According to r²SCAN, Ca<sub>2</sub>GaNi<sub>9</sub> in Cmmm has a Ni 3d orbital occupancy per atom of 8.9, an occupied Ni 3d band centre relative to E<sub>F</sub> of -1.81 eV, a Ga 4s orbital occupancy per atom of 1.4, an occupied Ga 4s band centre relative to E<sub>F</sub> of -7.23 eV, a Ga 4p orbital occupancy per atom of 2.7 and an occupied Ga 4p band centre relative to E<sub>F</sub> of -3.47 eV.
According to r²SCAN, Cu<sub>3</sub>O<sub>16</sub>P<sub>4</sub>Sn in Pm has a P 3p orbital occupancy per atom of 1.0, an occupied P 3p band centre relative to the VBM of -5.73 eV, an O 2p orbital occupancy per atom of 5.0 and an occupied O 2p band centre relative to the VBM of -3.59 eV.
At the r²SCAN level, Cu2O(AsO4) in Pc shows an O 2p orbital occupancy per atom of 5.0 and an occupied O 2p band centre relative to the VBM of -3.81 eV.
According to r²SCAN, Ga<sub>4</sub>PtRh<sub>3</sub> in I4/mmm has a Ga 4p orbital occupancy per atom of 2.1 and an occupied Ga 4p band centre relative to E<sub>F</sub> of -5.02 eV.
According to r2SCAN+rVV10, Na<sub>2</sub>SiO<sub>2</sub>(OH)<sub>2</sub>·4H<sub>2</sub>O in P-1 has a H 1s orbital occupancy per atom of 0.4, an occupied H 1s band centre relative to the VBM of -6.28 eV, a Si 3p orbital occupancy per atom of 0.9, an occupied Si 3p band centre relative to the VBM of -3.65 eV, an O 2p orbital occupancy per atom of 5.1 and an occupied O 2p band centre relative to the VBM of -2.71 eV.
According to r²SCAN, Er2YbS4 in Pnma has an Er 5d orbital occupancy per atom of 1.8, an Yb 5d orbital occupancy per atom of 1.6, an Yb 4f orbital occupancy per atom of 13.7, an occupied Yb 4f band centre relative to E<sub>F</sub> of -0.18 eV, a S 3p orbital occupancy per atom of 4.7 and an occupied S 3p band centre relative to E<sub>F</sub> of -4.15 eV.
At the r²SCAN level, C<sub>2</sub>GaInTi<sub>4</sub> in P-6m2 shows a Ga 4s orbital occupancy per atom of 1.3, an occupied Ga 4s band centre relative to E<sub>F</sub> of -5.81 eV, a Ga 4p orbital occupancy per atom of 2.3, an occupied Ga 4p band centre relative to E<sub>F</sub> of -2.38 eV, a C 2p orbital occupancy per atom of 3.4 and an occupied C 2p band centre relative to E<sub>F</sub> of -3.46 eV.
At the r2SCAN+rVV10 level, Ce1 F8 Pb2 in C2/m shows a Pb 6s orbital occupancy per atom of 1.9, an occupied Pb 6s band centre relative to the VBM of -4.00 eV, a Pb 6p orbital occupancy per atom of 0.7, an occupied Pb 6p band centre relative to the VBM of -3.40 eV, a Ce 5d orbital occupancy per atom of 1.1 and an occupied Ce 5d band centre relative to the VBM of -3.94 eV.